First-principles data

compound, case, functional, remark, result
a free-standing (001) film of 6 cation layers cut from tetragonal (P42/nmc) HfO2, "indexed on a 3.6 × 3.6 × 5.2 Å cell, with 2 × (O replaced by NH) on each face per 25 Å² cell", one-shot HSE06 on r2SCAN+rVV10 orbitals and geometries, not checked against measurements; it may have no barrier to the lower form; sensitive to the arrangement of H; only metastable; the k-mesh can miss a band edge, two-surface average ionization energy (IE) 5.09 eV; mean electron affinity of the two faces 1.20 eV; theoretical bandgap energy (counting any surface states) 3.89 eV
unsupported 8-cation-layer (011) slab cleaved from ferroelectric o-ZrO₂ (Pca21), "polar axis ∥ c, 1 (O → 2 Cl)/38 Å² on each face, +/− faces defined by as-cut P", r2SCAN+rVV10, "not checked against measurements; the film left that phase as it relaxed, and what it became depends on the search; the k-mesh can miss a band edge", ionization potential of the positively poled surface 8.27 eV; ionisation energy I of the surface with negative bound charge 8.26 eV; EA of the positively polarized surface 4.27 eV; EA (negative polar face) 4.27 eV; theoretical bandgap energy (counting any surface states) 3.99 eV